First-principles data

LaPd4Sn2 (P42/mnm), (100) slab, d_slab = 8.0 Å by r²SCAN (remark: doubtful: it includes the strain energy of another functional's geometry) → surface formation energy 1.04 J/m2
Cr2B (dichromium boride) (I4/mcm), (101) slab, d_slab = 6.5 Å by MACE-MPA-0 (machine-learned potential) → surface formation energy 3.21 J/m2
ZrPdGe (Pnma), (001) surface, 3.8 Å film by r2SCAN+D3(BJ)-ATM → surface formation energy 2.22 J/m2
Pd6NiIn5 (Immm), (001) slab, d_slab = 12.9 Å by PBEsol → surface formation energy 0.92 J/m2
MnHfF6 (R-3), (10-10) surface, 6.7 Å film by r²SCAN → surface formation energy 0.37 J/m2
Rh3Ga (Pm-3m), (111) slab, d_slab = 13.1 Å by HSE12s (remark: doubtful: it includes the strain energy of another functional's geometry) → surface formation energy 1.69 J/m2
Mg5Pd6Sn (P2/m), (001) slab, d_slab = 13.2 Å by SevenNet-0 (machine-learned potential) (remark: doubtful) → surface formation energy 1.11 J/m2
stannite Ag2CdGeSe4, (100) slab, d_slab = 11.7 Å by PBEsol → surface formation energy 0.50 J/m2
TaCo5Al4 (P4/mmm), (110) slab, d_slab = 7.9 Å by MACE-MPA-0 (machine-learned potential) → surface formation energy 2.04 J/m2
VMoAs4 (Cm), (010) surface, 8.2 Å film by HSE06 (remark: doubtful: it includes the strain energy of another functional's geometry) → surface formation energy 1.53 J/m2
Mn2Ge (I4/mmm), (001) slab, d_slab = 12.3 Å by HSE06 (remark: doubtful: it includes the strain energy of another functional's geometry) → surface formation energy 0.67 J/m2
KAs2 (C2/m), (010) surface, 10.9 Å film by r²SCAN → surface formation energy 0.40 J/m2